Formula	Symmetry	System	Method	Remark	Conduction-band effective mass [m_0]
Ca₂SbBr	P6̄m2, hexagonal	-	DFT-PBEsol	-	0.26
ordered Cd₀.₂₅Zn₀.₇₅S₀.₅Se₀.₅	P3m1, trigonal	(0001) in-plane biaxial strain of -3.6%	DFT-PBE	-	0.11
SbFeO3	R3c	-	PBE+U	-	3.09
SrAl2SnO6	R32	-	DFT (r2SCAN)	-	0.32
scandium niobate	Cmmm, orthorhombic	-	DFT-PBE	-	0.88
MgCdZn6O8	Cm	-	DFT-PBEsol	-	0.15
ordered W₀.₅Mo₀.₅S₁.₅Se₀.₅	Cm, monoclinic	(100) in-plane biaxial strain of +1.5%	GFN1-xTB (tight binding)	doubtful: it relaxed to a cell whose proportions differ from the given one's by over 8%	0.74
Sc₂Cd₃SnO₈	Cm, monoclinic	under uniaxial strain of +1% in the [001] direction	DFT (r2SCAN)	-	0.33
ordered Mg₀.₄Cd₀.₆Te	R3m, rhombohedral	under uniaxial strain of +2% in the [0001] direction	DFT-PBEsol	-	0.10
HfGeSi₄N₈	Pm, monoclinic	-	DFT-PBEsol	-	0.91
AlBiSc₂O₆	R32, rhombohedral	-	AM05	-	0.91
sodium indate	R3̄m, rhombohedral	(0001) in-plane biaxial strain of +1.6%	DFT-PBEsol	-	0.26
ordered ThNBr₀.₅Cl₀.₅	P2₁/m, monoclinic	under biaxial strain of +3% in the (001) plane, other dimensions fixed	DFT (r2SCAN)	-	0.83
ordered Sn₀.₂₅Si₀.₂₅Ge₀.₅O₂	P1̄, triclinic	under biaxial strain of +1% in the (001) plane, other dimensions fixed	BLYP	-	0.21
cubic perovskite yttrium orthoaluminate	-	-	DFT (LDA)	-	0.44
ordered Sc₀.₇₅In₀.₂₅N	C2/m, monoclinic	under biaxial strain of -3% in the (001) plane, other dimensions fixed	DFT-PBE	-	0.44